Calculated properties

A (1 0 0)-oriented surface of chalcostibite copper antimony disulfide in Pnma (9.2 Å film) was studied in PBE, where its γ_surf equals 0.32 J m⁻².

A (0 0 1)-oriented surface of RuCo6 in C2/m (11.0 Å film) was studied in PET-OMat-S (machine-learned potential), where its γ_surf equals 2.73 J m⁻².

Within PBE, the (010) surface of TiGeO4 in Cmmm (9.6 Å film) (remark: doubtful: it includes the strain energy of another functional's geometry) is found to have a γ_surf of 0.97 J m⁻².

A (11-20)-oriented surface of Al2AsBi in R3m (8.5 Å film) was studied in r2SCAN (remark: doubtful: it includes the strain energy of another functional's geometry), where its γ_surf equals 0.50 J m⁻².

A (1 0 0)-oriented surface of ordered NiGe0.5Si0.5 in P21 (13.8 Å film) was studied in PBE (remark: doubtful: it includes the strain energy of another functional's geometry), where its γ_surf equals 0.56 J m⁻².

A (0 1 0)-oriented surface of PtNiGe2 in P21/m (5.5 Å film) was studied in LDA (remark: doubtful: it includes the strain energy of another functional's geometry), where its γ_surf equals 1.73 J m⁻².

A (1 1 1)-oriented surface of diruthenium phosphide in Fm-3m (12.7 Å film) was studied in r2SCAN+rVV10 (remark: doubtful: it includes the strain energy of another functional's geometry), where its γ_surf equals 2.21 J m⁻².

A (11-20)-oriented surface of Al3P2As in P3m1 (3.9 Å film) was studied in PET-OMat-S (machine-learned potential), where its γ_surf equals 0.65 J m⁻².

A (10-10)-oriented surface of delta′-niobium mononitride in P63/mmc (12.8 Å film) was studied in PBEsol, where its γ_surf equals 2.59 J m⁻².

A (1 0 0)-oriented surface of ordered SnS0.5Se0.5 in Pmn21 (4.1 Å film) was studied in PBEsol, where its γ_surf equals 0.30 J m⁻².

A (1 0 0)-oriented surface of silver copper sulfide in Cmcm (7.8 Å film) was studied in MACE-MPA-0 (machine-learned potential), where its γ_surf equals 0.14 J m⁻².

The (100) surface of α-CdSO4 in Pmn21 (16.4 Å film) was studied in SevenNet-l3i5 (machine-learned potential), where its γ_surf equals 0.32 J m⁻².

Within LDA, a (0 0 1)-oriented surface of rock-salt scandium mononitride (4.5 Å film) (remark: doubtful: it includes the strain energy of another functional's geometry) is found to have a γ_surf of 1.50 J m⁻².

The (001) surface of GeSiO4 in P21/c (9.4 Å film) was studied in LAK (remark: doubtful: it includes the strain energy of another functional's geometry), where its γ_surf equals 1.80 J m⁻².

A (0 0 1)-oriented surface of B1 lithium chloride (15.4 Å film) was studied in PBE (remark: doubtful: it includes the strain energy of another functional's geometry), where its γ_surf equals 0.10 J m⁻².

A (1 1 0)-oriented surface of zinc-blende gallium(III) arsenide in F-43m (6.0 Å film) was studied in MACE-MPA-0+D3(BJ) (machine-learned potential), where its γ_surf equals 0.83 J m⁻². Experiment gives it a surface energy of 0.86 J/m² (zinc-blende, (110) face).

Within PBEsol, a (11-20)-oriented surface of Ge3C in R3m (5.5 Å film) (remark: doubtful: it includes the strain energy of another functional's geometry) is found to have a γ_surf of 0.81 J m⁻².

A (1 0 0)-oriented surface of ordered Ta0.5Nb0.5N in Imm2 (7.4 Å film) was studied in SevenNet-l3i5 (machine-learned potential), where its γ_surf equals 2.66 J m⁻².

Within PBEsol, a (11-20)-oriented surface of ordered Ga0.5Al0.5P0.5Sb0.5 in P3m1 (8.2 Å film) is found to have a γ_surf of 0.46 J m⁻².

A (0 0 1)-oriented surface of body-centered cubic niobium metal (16.5 Å film) was studied in PBE, where its γ_surf equals 2.33 J m⁻². In the lab, Nb (Im-3m) shows a mean surface energy of 2.1 J/m² (high temperature, printed temperature unit doubtful).

Within r2SCAN, a (1 1 1)-oriented surface of diiridium phosphide in Fm-3m (19.4 Å film) (remark: doubtful: it includes the strain energy of another functional's geometry) is found to have a γ_surf of 2.04 J m⁻².

Within r2SCAN, a (0001)-oriented surface of alpha-quartz silicon dioxide in P3221 (9.1 Å film) (remark: doubtful: it includes the strain energy of another functional's geometry) is found to have a γ_surf of 2.57 J m⁻². Experiment gives SiO2 (quartz, P3121) a mean surface energy of 0.78 J/m² (powder).

A (1 0 0)-oriented surface of ordered Zr0.5Ti0.5O2 in P21 (4.8 Å film) was studied in MACE-MPA-0 (machine-learned potential), where its γ_surf equals 0.88 J m⁻².

Within SevenNet-l3i5+D3(BJ) (machine-learned potential), a (11-20)-oriented surface of KSrCO3F in P-6m2 (7.8 Å film) is found to have a γ_surf of 0.57 J m⁻².